{"compound": "rhombohedral Bi2Te3", "space_group": "R-3m", "method": "vdW-DF-cx", "density [g/cm³]": 7.77, "experiment": "density 7.7 g/cm³ (rhombohedral, 293 K)"}
{"compound": "Cr3CuFe2S8", "space_group": "R-3m, no. 166", "method": "r²SCAN", "density [g/cm³]": 3.98, "energy above competing phases [meV/atom]": 77, "cohesive energy [eV/atom]": 4.14}
{"compound": "Fe5Si4Ti", "space_group": "C2/m, no. 12", "method": "r²SCAN", "density [g/cm³]": 6.90, "cohesive energy [eV/atom]": 5.05}
{"compound": "InIr3Np2", "space_group": "P63/mmc, no. 194", "method": "r²SCAN", "density [g/cm³]": 16.77, "energy above competing phases [meV/atom]": 20, "cohesive energy [eV/atom]": 6.05, "states at Fermi level [per eV per atom]": 0.63}
{"compound": "Ni12Si6Sr", "space_group": "R-3m, no. 166", "method": "GGA-PBE", "density [g/cm³]": 6.38, "energy above competing phases [meV/atom]": 65, "cohesive energy [eV/atom]": 5.00, "states at Fermi level [per eV per atom]": 0.57}
{"compound": "BaGa2Te4", "space_group": "P4/nbm, no. 125", "method": "r2SCAN+rVV10", "density [g/cm³]": 5.38, "energy above competing phases [meV/atom]": -48, "cohesive energy [eV/atom]": 3.55}
{"compound": "Ta2Te4Yb", "space_group": "Pmm2, no. 25", "method": "r2SCAN+rVV10", "density [g/cm³]": 9.01, "energy above competing phases [meV/atom]": 204, "cohesive energy [eV/atom]": 4.75}
{"compound": "D022 GeMn3", "method": "GGA-PBE", "density [g/cm³]": 7.96, "energy above competing phases [meV/atom]": -46, "cohesive energy [eV/atom]": 3.98, "states at Fermi level [per eV per atom]": 0.57}
{"compound": "BiCl6Y", "space_group": "P-6, no. 174", "method": "r2SCAN+rVV10", "density [g/cm³]": 4.37, "energy above competing phases [meV/atom]": 4, "cohesive energy [eV/atom]": 3.80}
{"compound": "F6Rb2Zr", "space_group": "P-3m1, no. 164", "method": "r²SCAN", "density [g/cm³]": 4.03, "energy above competing phases [meV/atom]": -12, "cohesive energy [eV/atom]": 5.06}
{"compound": "Rh3Pt6B", "space_group": "P31m", "method": "r²SCAN", "density [g/cm³]": 17.37, "energy above competing phases [meV/atom]": 46, "cohesive energy [eV/atom]": 5.73, "states at Fermi level [per eV per atom]": 1.06}
{"compound": "Cl6Na3Ti", "space_group": "P21/c, no. 14", "method": "GGA-PBE", "density [g/cm³]": 2.28, "energy above competing phases [meV/atom]": 28, "cohesive energy [eV/atom]": 3.46}
{"compound": "Ti3ZnGa3Al3", "space_group": "Amm2", "method": "r²SCAN", "density [g/cm³]": 5.44, "energy above competing phases [meV/atom]": 7, "cohesive energy [eV/atom]": 3.93, "states at Fermi level [per eV per atom]": 0.39}
{"compound": "Ni4Nb2O9", "space_group": "C2/c", "method": "r2SCAN+U", "density [g/cm³]": 5.87, "energy above competing phases [meV/atom]": 75}
{"compound": "Al2TeO6", "space_group": "P42/mnm", "method": "r²SCAN", "density [g/cm³]": 5.32, "energy above competing phases [meV/atom]": -128, "cohesive energy [eV/atom]": 5.32}
{"compound": "CaTaMoO6", "space_group": "P21", "method": "r2SCAN+U", "density [g/cm³]": 5.93, "energy above competing phases [meV/atom]": 97}